1. (001)-oriented SmRhZn surface in Pnma, #62, Zn-terminated, with Rh beneath: r²SCAN outer atoms move out from slab middle (Zn) -0.09 Å
2. Bi3AuO6 in P2/m, (10-1) surface, ending in half a plane of Bi over 2 O: r²SCAN surface energy 0.37 J/m²
3. SrTa2O6 (strontium metatantalate) in C2/m, #12, (10-1)-oriented surface, O-terminated, with O and Ta beneath, from the bulk band edges: HSE ionization energy 8.11 eV
4. (101)-oriented Ba5SrAu5 surface in C2/m, #12, Ba5SrAu5-terminated, with Ba5SrAu5 beneath: r²SCAN surface energy 0.38 J/m²
5. Ga2O3 in C2/m, Cl migration by the interstitial mechanism, β-phase, charge +1: HSE migration barrier (along [0 1 0]) 0.32 eV
6. Ta2VTe6 in C2/m, #12: r²SCAN+rVV10 formation energy -0.44 eV per atom
7. SrAgTeF in P4/nmm, (101) surface, ending in Te over AgF: r²SCAN outer atoms move out from slab middle (Te) 0.15 Å
8. hexagonal lanthanum(III) oxide in P-3m1, #164, germanium-vacancy pair (Ge(La)–V(La)): PBE0 (remark: the host may rearrange around Ge_La–v_La(-4); Ge_La–v_La(-4) may not be converged; Ge_La–v_La can rearrange into a lower defect) binding energy (positive if they attract) (Ge_La(-1) + v_La(-3) → Ge_La–v_La(-4)) 0.09 eV
9. InGaZnO4 (IGZO) in P2/m, #10, zinc-vacancy pair (Zn(Ga)–V(In)), ordered alloy phase: PBE0 (remark: Zn_Ga–v_In(-4) can rearrange into a lower defect; Zn_Ga–v_In(-4) may not be converged; Zn_Ga–v_In can rearrange into a lower defect) transition level above valence band (-3/-4) 2.34 eV
10. Zr3O3N2 in Cm, interstitial N: DD-RSH-CAM (remark: further charges may be stable) transition level above valence band (+3/+1) 1.68 eV, transition level below conduction band (+3/+1) 2.91 eV, transition level above valence band (+1/0) 1.94 eV, transition level below conduction band (+1/0) 2.65 eV, transition level above valence band (0/-1) 2.35 eV, transition level below conduction band (0/-1) 2.24 eV
11. monoclinic HfO2 in P21/c, Lu on Hf's site next to interstitial F: HSE (remark: Lu_Hf–F_i(0) can rearrange into a lower defect; the host may rearrange around Lu_Hf–F_i(0); Lu_Hf–F_i can rearrange into a lower defect; the host may rearrange around F_i(0); F_i can rearrange into a lower defect) binding energy (positive if they attract) (between neutral defects) 0.84 eV
12. (11-20)-oriented Zn2Sc2O5 surface in R3m, #160, Zn2Sc2O5-terminated, with Zn2Sc2O5 beneath: r²SCAN tensile surface stress averaged over directions 0.8 N/m
13. BaSi2O5 (barium disilicate) in Pnma, #62, interstitial oxygen: HSE transition level above valence band (-1/-2) 3.27 eV, transition level below conduction band (-1/-2) 3.33 eV
14. C14H14Cl2N4Zn in P21, #4, fluorine dopant on a chlorine site, lattice site 2a (0.08 0.18 0.37), host decomposition products as atomic reservoirs: r²SCAN+rVV10 with HSE06 band edges formation energy with Fermi level at valence band top (charge 0) 0.28 eV
15. In2TiO5 (indium titanate) in Pnma, #62, titanium vacancy: r²SCAN with HSE06 band edges unpaired electrons (charge +4) 0.00, unpaired electrons (charge +3) 1, unpaired electrons (charge +2) 0.00, unpaired electrons (charge +1) 1, unpaired electrons (charge 0) 2, unpaired electrons (charge -1) 1
16. ordered Mg0.25Zn0.75O in Cm, #8: r²SCAN nearest neighbours (Mg–O) 1.96 Å, nearest neighbours (Zn–O) 1.96 Å